When a Hf atom (bonded to 3 N and C, and to 2 Ir of the surface) of intact adsorbed HfCp(NMe2)3 on pristine Ir(111) (adsorbed at an areal density of 0.98/nm²) is calculated with r²SCAN ΔSCF on r²SCAN+rVV10 geometries (remark: its lab check passed, but had no case like this; partly dissociated, with a bond stretched by over 18%; its calibration, in a metal, may not carry over; less sure for a transition metal in a compound), the Hf 4f7/2 binding energy (referenced to the Fermi level, calibrated to one measured line) is 15.18 eV.

When polar o-Hf₀.₅Zr₀.₅O₂ with 6.25% of the cations replaced by Tm and 1.56% of the O sites left vacant as compensation (zero external stress, one Hf₁₅Zr₁₅Tm₂O₆₃ SQS supercell, one domain, index 1 for the long axis and 3 for the polar axis, pointing along P relative to fluorite) is calculated with r²SCAN+rVV10 (remark: not checked against measurements), the piezoelectric stress coefficient e33 is -1.39 C/m2, the piezoelectric stress coefficient e31 is -1.26 C/m2, the piezoelectric stress coefficient e32 is -1.55 C/m2, the piezoelectric stress coefficient e15 is -0.18 C/m2 and the piezoelectric stress coefficient e24 is 0.66 C/m2.